Simulation summary

We ran PBEsol on r²SCAN+rVV10 geometries on a freestanding Ga2O3 membrane with (001) faces and 6 cation layers, taken from the β polymorph (C2/m) (indexing cell 12.2 × 3.0 × 5.8 Å, surface cell 2×1, H2O coverage per face: 1 per 37 Å²) (remark: not checked against measurements) and found that its energy relative to the bulk β (C2/m) phase and free H2O at 0 K is 97.3 meV per cation.